DFT results

According to DFT-HSE06, a substitutional B dopant (B_{Ge}) in germanium (remark: shallow levels aren't counted) has a charge state with the lowest formation energy at every E_F in the gap of -1 e.
According to DFT-HSE06, a Be-on-In substitution (Be_{In}) in indium monophosphide (remark: shallow levels aren't counted) has a charge state with the lowest formation energy at every E_F in the gap of -1 e.
According to DFT-HSE06, the Ta-H pair (Ta_{W}–H_{i}) in tungstenite (tungsten(IV) sulfide) (P63/mmc) (remark: shallow levels aren't counted) has a charge state with the lowest formation energy at every E_F in the gap of 0 e.
According to DFT-HSE06, Sn on In's site next to Sn on In's site in InGaZnO4 (P2/m) (an ordered alloy) (remark: shallow levels aren't counted) has a charge state with the lowest formation energy at every E_F in the gap of 2 e.
According to DFT-HSE06, Si on In's site next to W on In's site in bixbyite In2O3 (Ia-3) (remark: shallow levels aren't counted) has a charge state with the lowest formation energy at every E_F in the gap of 4 e.
According to DFT-HSE06, the Al-F pair (Al_{Zn}–F_{O}) in zinc monoxide (remark: shallow levels aren't counted) has a charge state with the lowest formation energy at every E_F in the gap of 2 e.
At the DFT-HSE06 level, the Be-C pair (Be_{Ga}–C_{As}) in gallium monoarsenide (remark: shallow levels aren't counted) shows a charge state with the lowest formation energy at every E_F in the gap of -2 e.
According to DFT-HSE06, the Sc-Li pair (Sc_{Ga}–Li_{i}) in gallium mononitride (remark: shallow levels aren't counted) has a charge state with the lowest formation energy at every E_F in the gap of 1 e.